Computed values

| Crystal | Case | Method | Remark | Standard deviation over samples of the lowest formation energy plus long-range migration barrier (charge +1) [eV] |
|---|---|---|---|---|
| interstitial H in amorphous In-Al-Zn oxide (In:Al:Zn = 3:1:2) | Fermi level at the conduction band minimum, against ½H2 | DD-PBE0 | a learned potential made the glass; the activation energy is too high, to judge by measurements on In-Ga-Zn oxides | 0.07 |